Calculated properties

When a neutral Mo atom interacting with a neutral Os atom in vacuum (zero of energy at infinitely separated atoms, lowest electronic state obtained) is calculated with scalar-relativistic CCSD(T) (remark: not checked against measurements; lacks spin-orbit coupling, which matters here; less sure, as one determinant describes the pair poorly), the interatomic potential at 1.1 Å is 134.7 eV, the interatomic potential at 1.6 Å is 4.642 eV and the interatomic potential at 1.8 Å is -1.846 eV.
When a neutral P atom interacting with a neutral Kr atom in vacuum (zero of energy at infinitely separated atoms, lowest electronic state obtained) is calculated with scalar-relativistic Hartree-Fock (remark: not checked against measurements), the interatomic potential at 1.8 Å is 6.936 eV, the interatomic potential at 2 Å is 4.410 eV, the interatomic potential at 2.2 Å is 3.280 eV, the interatomic potential at 2.4 Å is 2.221 eV, the interatomic potential at 2.6 Å is 1.330 eV and the interatomic potential at 2.8 Å is 0.785 eV.
We ran scalar-relativistic ωB97M-V on an isolated pair of neutral Xe and Ir atoms (lowest electronic state found, relative to the separate atoms) (remark: not checked against measurements; lacks spin-orbit coupling, which matters here) and found that its interatomic potential at 2 Å is 3.471 eV, its interatomic potential at 2.2 Å is 0.950 eV, its interatomic potential at 2.4 Å is 0.203 eV, its interatomic potential at 2.6 Å is 0.179 eV and its interatomic potential at 2.8 Å is 0.059 eV.
We ran scalar-relativistic Hartree-Fock on an isolated pair of neutral Tc atoms (lowest electronic state found, relative to the separate atoms) (remark: not checked against measurements) and found that its interatomic potential at 0.7 Å is 902.3 eV, its interatomic potential at 0.8 Å is 531.3 eV, its interatomic potential at 0.9 Å is 310.4 eV, its interatomic potential at 1 Å is 184.0 eV, its interatomic potential at 1.1 Å is 111.2 eV and its interatomic potential at 1.2 Å is 67.61 eV.